Simulation summary

According to r2SCAN, the Al atom at the [12̄10]-axis symmetric tilt grain boundary on the (101̄3) plane of hcp Ru (substituting for Ru 2.3 Å from the boundary plane, one solute atom per 0.67 nm²) (remark: this method missed its lab check) has a segregation energy from substitutional solution in bulk ruthenium (negative when the solute is bound) of -0.19 eV.